DFT results

LiAgI2 (space group R-3m)
functional: r2SCAN+rVV10
E_f: -0.8 eV per atom

CaRh3B2 (space group P6/mmm)
functional: r²SCAN
net magnetization: 0.0 μB/atom

Ge: germanium with 1 B and 1 N added, and 3 Ge removed, in charge state −1, structure 1dbf1c
functional: our DFT code (PBEsol)
energy relative to the starting structure: -0.44 eV

Ca2ZnBi2 (space group Cmc2_1)
functional: r2SCAN+rVV10
E_f: -0.8 eV per atom

Ga19In17N36:C (thickness 1000 nm, background doping 7e16 cm⁻³)
functional: VASP (HSE06 on PBE+U geometries)
Et − Ev: 0.9045 eV
log10 of the SRH recombination lifetime: -8.73 s
open-circuit voltage (VOC): 1.22 V
log10 of the current density in the dark: -12.5 A/cm²

PbTa2O6 (space group Amm2)
functional: HSE
calculated minimum vertical gap between the valence and conduction bands: 3.99 eV

monoclinic InGaO3 (space group C2/m)
functional: r2SCAN+rVV10
crystal density: 6.32 g/cm³
signed distance to the hull of all other phases (positive above): 10 meV/atom
atomisation energy per atom: 4.87 eV per atom

LaMgSi (space group I4/mmm), (001)-oriented surface
functional: r²SCAN
electron work function: 2.5 eV

La2Ni2In (space group Cmmm), (010)-oriented surface, treated as non-magnetic
functional: r²SCAN
surface energy σ: 1.0 J/m2

CdBe2SiSe5 (space group P1)
functional: r²SCAN
crystal density: 4.65 g/cm³
signed distance to the hull of all other phases (positive above): 76 meV/atom
atomisation energy per atom: 3.57 eV per atom

CuAlS2, doped with 10^18.8 cm⁻³ Na, grown at 700 °C with anion share 1 and copper share 0.5
functional: HSE (33% exact exchange) defect energies with mass action
log₁₀(compensating charge density/cm⁻³): 15.91
μ − μ_sat: 0.0552 eV

Cu2ZnGa (space group P4/nmm)
functional: r²SCAN
net magnetization: 0.0 μB/atom